DFT results

[PBE] CoNiSb6 (space group C2/m): magnetic moment = 0.00 μB per atom